| Formula | Symmetry | System | Method | Remark | Result |
|---|---|---|---|---|---|
| Y2WO6 | P2_12_12_1 | Mg_Y center, position 4a, x/a = 0.02, y/b = 0.1, z/c = 0.47 | r²SCAN with HSE06 band edges | - | emission linewidth at room temperature for electron capture by the 0 charge state 0.69 eV |
| ZrF4 | P2_1/c | S_F center, Wyck. 4e, frac. coords [0.14, 0.66, 0.52] | r²SCAN with HSE06 band edges | further charges may be stable | free-to-bound emission linewidth at room temperature (hole capture in charge state -1) 0.71 eV |
| wurtzite MgSe | P63mc | V on Mg's site | r²SCAN+rVV10 with HSE06 band edges | - | free-to-bound emission linewidth at room temperature (hole capture in charge state 0) 0.40 eV |
| CuMg2AlSe4 | I-42m | V_Cu center | r²SCAN with HSE06 band edges | further charges may be stable | emission linewidth at room temperature for electron capture by the 0 charge state 0.25 eV |
| cristobalite-like GeSe2 | I-42d | substitutional vanadium on the germanium site | r²SCAN+rVV10 with HSE06 band edges | - | free-to-bound emission linewidth at room temperature (hole capture in charge state -1) 0.28 eV |
| Rb2Bi2(SeO3)3F2 | Cm | N_O center, position 2a, x/a = 0.94, y/b = 0, z/c = 0.42 | r²SCAN with HSE06 band edges | - | emission linewidth at room temperature for electron capture by the 0 charge state 0.65 eV |
| ZnBeSe2 | I-42d | interstitial Se | r²SCAN with HSE06 band edges | - | emission linewidth at room temperature for electron capture by the +1 charge state 0.32 eV |
| AgAl3As2Te2 | P-4m2 | V_Te center | r²SCAN+rVV10 with HSE06 band edges | further charges may be stable | emission linewidth at room temperature for electron capture by the 0 charge state 0.25 eV |
| orpiment (As2S3) | - | Se_As center, Wyck. 4e, frac. coords [0.1, 0.31, 0.23] | r²SCAN+rVV10 with HSE06 band edges | - | free-to-bound emission linewidth at room temperature (hole capture in charge state -1) 0.48 eV |
| Ca3Al2P4 | C2/c | V_P center, Wyck. 8f, x/a = 0.16, y/b = 0.09, z/c = 0.94 | r²SCAN with HSE06 band edges | - | free-to-bound emission linewidth at room temperature (hole capture in charge state 0) 0.36 eV |
| BaThBr6 | Pmma | Y_Th center | r²SCAN+rVV10 with HSE06 band edges | further charges may be stable | emission linewidth at room temperature for electron capture by the 0 charge state 0.57 eV |
| BaZr2F10 | C2/c | Gd_Ba center | r²SCAN with HSE06 band edges | further charges may be stable | free-to-bound emission linewidth at room temperature (hole capture in charge state 0) 0.77 eV |
| YPS4 | I4_1/acd | Zr_Y center, position 8a, x/a = 0, y/b = 0.25, z/c = 0.38 | r²SCAN with HSE06 band edges | - | free-to-bound emission linewidth at room temperature (hole capture in charge state 0) 0.41 eV |
| MgBeSn2As4 | I-4 | Sb on Sn's site, site 2b at 0 0 0.5 | r²SCAN+rVV10 with HSE06 band edges | - | free-to-bound emission linewidth at room temperature (hole capture in charge state 0) 0.23 eV |
| ordered Sc0.25Ga0.75N | Cm | Mg_Sc center | r²SCAN with HSE06 band edges | further charges may be stable | emission linewidth at room temperature for electron capture by the 0 charge state 0.45 eV |
| w-AlN | - | Sb_Al center | r²SCAN with HSE06 band edges | - | free-to-bound emission linewidth at room temperature (hole capture in charge state +1) 0.64 eV |
| Ba3Si2As4 | C2/c | V_As center, Wyck. 8f, x/a = 0.24, y/b = 0.43, z/c = 0.25 | r²SCAN+rVV10 with HSE06 band edges | further charges may be stable | emission linewidth at room temperature for electron capture by the +3 charge state 0.43 eV |
| cubic Y2O3 | Ia-3 | As_Y center, position 8a, x/a = 0, y/b = 0, z/c = 0 | r²SCAN with HSE06 band edges | - | free-to-bound emission linewidth at room temperature (hole capture in charge state -2) 0.63 eV |
| zincblende MgTe | - | O_Te center | r²SCAN+rVV10 with HSE06 band edges | - | free-to-bound emission linewidth at room temperature (hole capture in charge state -1) 0.26 eV |
| normal spinel Mg2TiO4 | Fd-3m | Nb_Ti center | r²SCAN with HSE06 band edges | - | free-to-bound emission linewidth at room temperature (hole capture in charge state 0) 0.80 eV |
| tetragonal CaWO4 | - | Gd_Ca center | r²SCAN with HSE06 band edges | further charges may be stable | free-to-bound emission linewidth at room temperature (hole capture in charge state 0) 0.70 eV |
| rhombohedral GeTe | - | Al_Ge center | r²SCAN+rVV10 with HSE06 band edges | - | free-to-bound emission linewidth at room temperature (hole capture in charge state -1) 0.17 eV |
| CsHoCdTe3 | Cmcm | Cd_Ho center | r²SCAN+rVV10 with HSE06 band edges | further charges may be stable | emission linewidth at room temperature for electron capture by the 0 charge state 0.45 eV |
| ordered KMgAs0.5P0.5 | P4mm | C_As center | r²SCAN+rVV10 with HSE06 band edges | - | free-to-bound emission linewidth at room temperature (hole capture in charge state -1) 0.33 eV |